Simulation summary

r2SCAN + a Boltzmann size-effect model run on θ-CuAl2 (I4/mcm), (110) top surface, current in that plane and perpendicular to [001], single crystal with fully diffuse surfaces (remark: not checked against measurements; its bulk resistivity comes from a calculation that missed its lab check) finished: thin-film resistivity at 295 K and 5 nm thickness = 12.6 uOhm cm, thin-film resistivity at 295 K and 10 nm thickness = 9.41 uOhm cm, thin-film resistivity at 295 K and 20 nm thickness = 7.52 uOhm cm
transition-state theory on rev-vdW-DF2//r2SCAN+rVV10 run on a-SiO2 with Si-CH3 species at an areal density of 4.1 nm⁻², etch step (*O)2Si(CH3)2 + HF(g) + NH3(g) → (*O)2SiF(CH3) + CH4(g) + NH3(g) (HF replacing CH3, with NH3 as the proton's relay), 1.45 nm² slab cell, reaction at the Si with starting bonds of 1.64 and 1.65 Å to O and 1.84 and 1.85 Å to C, of which the 1.84 Å one is cleaved (remark: r2SCAN+rVV10 missed its lab check on barriers; a higher saddle may lie on the way; may include the release of crowding strain; one patch of a glass that a learned potential made; one site of one small amorphous model) finished: log10(k/s⁻¹) for barrier crossing from the adsorbed state at 25 °C = -11.7, log10(k/s⁻¹) for barrier crossing from the adsorbed state at 250 °C = -2.0, log10(k/s⁻¹) for barrier crossing from the adsorbed state at 600 °C = 3.1
RPBE run on CsCl-type MgRh (Pm-3m) (remark: not checked against measurements) finished: total Fermi surface area, summed over both spins = 37.9 Å⁻², Fermi velocity averaged over the Fermi surface = 7.25 ×10⁵ m/s, density of states at the Fermi level = 0.531 states/(eV atom)
LDA on r2SCAN geometries run on tetragonal TiO2 (P42/mnm), [001](110) slip, cut between adjacent atomic planes with a spacing of 0.71 Å (remark: not checked against measurements) finished: unstable stacking-fault energy, relaxed only along the normal = 1506 mJ/m²
r2SCAN+rVV10 run on Hf(OiPr)4 adsorbed on hydroxylated monoclinic HfO2(-111), with 2.3 terminal OH and 2.3 bridging OH per nm², non-dissociative adsorption, θ = 0.57 nm⁻² finished: shortest interfacial Hf-O bond, adsorbate Hf to substrate O = 2.23 Å, shortest interfacial O-Hf bond, adsorbate O to substrate Hf = 2.14 Å, largest Hf-O bond length change, adsorbed minus free molecule = 0.192 Å, largest C-O bond length change, adsorbed minus free molecule = 0.050 Å
rev-vdW-DF2 run on the reaction CC(O)CO* → CC(C)O* + O* on Mo(111) finished: breaking C-O bond distance at the TS = 1.91 Å, imaginary frequency of the transition state (magnitude, rigid slab) = 416 cm⁻¹, net adsorbate charge at the transition state from Bader analysis = -2.90 e, ΔE_ZPE‡ for the forward reaction = -0.05 eV
PBE0-D4//rev-vdW-DF2 run on the sublimation 1/2 Al2(NEt2)2H4(s) → AlC4H12N(g), molecular crystal, space group P21/c, 2 formula units per primitive cell (remark: the same calculation in rev-vdW-DF2 missed its lab check on differences between like compounds) finished: electronic energy change on sublimation (no vibrational terms) = 165.0 kJ/mol, solid-to-gas enthalpy change at 298 K = 158.8 kJ/mol
ωB97X-D3(BJ) run on the reactant complex of the gas-phase abstraction ScCl3 + SiH3 → ScCl2 + SiH3Cl, doublet finished: scandium–chlorine distance for the bond that the reaction cleaves = 2.29 Å, MBO of the Sc–Cl bond that breaks in the reaction = 1.01, Si–Cl separation for the bond created by the reaction = 3.34 Å, Mayer bond order for the silicon–chlorine bond established in the course of the reaction = 0.05